Simulation summary

| compound | space group | method | result |
|---|---|---|---|
| C$_{14}$H$_{28}$Eu$_2$N$_4$O$_{24}$ | P$\bar{1}$ | r²SCAN+rVV10 | n(Eu 4f) per atom summed over filled states 6.1; normalized first moment of the occupied Eu 4f projected density of states about the VBM -0.82 eV; n(C 2p) per atom summed over filled states 2.2; normalized first moment of the occupied C 2p projected density of states about the VBM -5.43 eV; n(O 2p) per atom summed over filled states 4.8; normalized first moment of the occupied O 2p projected density of states about the VBM -3.08 eV |
| BaInSn | P6$_3$/mmc | DFT-r2SCAN | n(Sn 5s) per atom summed over filled states 1.5; occupied Sn 5s band centre relative to E$_F$ -7.48 eV; n(Sn 5p) per atom summed over filled states 3.3; occupied Sn 5p band centre relative to E$_F$ -2.23 eV |
| Cs4AmO4 | C2/m | DFT-r2SCAN | n(O 2p) per atom summed over filled states 5.0; normalized first moment of the occupied O 2p projected density of states about the VBM -2.64 eV |
| Zr2Rh5In | Pbam | DFT-r2SCAN | n(In 5p) per atom summed over filled states 2.3; occupied In 5p band centre relative to E$_F$ -3.10 eV |
| CsNdP$_4$O$_{12}$ (cesium neodymium tetraphosphate) | P2$_1$/c | DFT-r2SCAN | n(O 2p) per atom summed over filled states 5.0; normalized first moment of the occupied O 2p projected density of states about the VBM -2.58 eV |
| Ag$_3$AuSn$_6$ | P2$_1$/c | DFT-r2SCAN | n(Ag 4d) per atom summed over filled states 9.8; occupied Ag 4d band centre relative to E$_F$ -5.27 eV; n(Au 5d) per atom summed over filled states 9.6; occupied Au 5d band centre relative to E$_F$ -5.20 eV; n(Sn 5s) per atom summed over filled states 1.7; occupied Sn 5s band centre relative to E$_F$ -6.95 eV |
| FePd$_2$Te$_2$ | Ibam | DFT-r2SCAN | n(Fe 3d) per atom summed over filled states 6.6; occupied Fe 3d band centre relative to E$_F$ -3.23 eV; n(Pd 4d) per atom summed over filled states 9.3; occupied Pd 4d band centre relative to E$_F$ -2.94 eV; n(Te 5s) per atom summed over filled states 1.8; occupied Te 5s band centre relative to E$_F$ -11.84 eV |
| BaAg2CrS4 | I222 | DFT-r2SCAN | n(Ag 4d) per atom summed over filled states 9.8; normalized first moment of the occupied Ag 4d projected density of states about the VBM -4.35 eV; n(Ba 5p) per atom summed over filled states 6.0; normalized first moment of the occupied Ba 5p projected density of states about the VBM -13.38 eV; n(Cr 3d) per atom summed over filled states 4.7; normalized first moment of the occupied Cr 3d projected density of states about the VBM -3.35 eV |
| RhPt$_6$Ge | Fmmm | DFT-r2SCAN | n(Ge 4p) per atom summed over filled states 2.7; occupied Ge 4p band centre relative to E$_F$ -5.14 eV |
| ZrSn(PO$_4$)$_2$ | C2/m | DFT-r2SCAN | n(P 3p) per atom summed over filled states 1.0; normalized first moment of the occupied P 3p projected density of states about the VBM -5.63 eV; n(O 2p) per atom summed over filled states 5.0; normalized first moment of the occupied O 2p projected density of states about the VBM -3.42 eV |
| La3Ag3In8 | Immm | DFT-r2SCAN | n(In 5s) per atom summed over filled states 1.1; occupied In 5s band centre relative to E$_F$ -6.09 eV; n(In 5p) per atom summed over filled states 2.1; occupied In 5p band centre relative to E$_F$ -2.94 eV |
| ThNbN$_3$ | Cmcm | DFT-r2SCAN | n(N 2p) per atom summed over filled states 3.9; normalized first moment of the occupied N 2p projected density of states about the VBM -3.00 eV |
| Y$_3$CuGe$_2$ | Pnma | DFT-r2SCAN | n(Y 4d) per atom summed over filled states 2.0; occupied Y 4d band centre relative to E$_F$ -1.92 eV; n(Cu 3d) per atom summed over filled states 9.7; occupied Cu 3d band centre relative to E$_F$ -3.53 eV; n(Ge 4s) per atom summed over filled states 1.4; occupied Ge 4s band centre relative to E$_F$ -8.60 eV |
| Sr$_2$Pt$_6$GeAs | C2/m | DFT-r2SCAN | n(As 4s) per atom summed over filled states 1.6; occupied As 4s band centre relative to E$_F$ -12.61 eV; n(As 4p) per atom summed over filled states 3.7; occupied As 4p band centre relative to E$_F$ -4.93 eV |
| Tl$_3$Sb$_2$AsTe$_6$ | C2/m | r²SCAN+rVV10 | n(Tl 6s) per atom summed over filled states 1.9; normalized first moment of the occupied Tl 6s projected density of states about the VBM -5.32 eV; n(Tl 6p) per atom summed over filled states 1.2; normalized first moment of the occupied Tl 6p projected density of states about the VBM -4.25 eV; n(Sb 5s) per atom summed over filled states 1.9; normalized first moment of the occupied Sb 5s projected density of states about the VBM -8.88 eV |
| hexagonal Laves phase ZrOs$_2$ | - | DFT-r2SCAN | n(Zr 4d) per atom summed over filled states 3.0; occupied Zr 4d band centre relative to E$_F$ -2.67 eV; n(Os 5d) per atom summed over filled states 6.9; occupied Os 5d band centre relative to E$_F$ -3.46 eV |